DFT results

crystal & symmetry & method & remark & highest-frequency Γ mode without LO–TO splitting [cm-1] \\
\hline
InAlPSb & No. 156 & MACE-MPA-0 (machine-learned potential) & without LO-TO splitting & 398 \\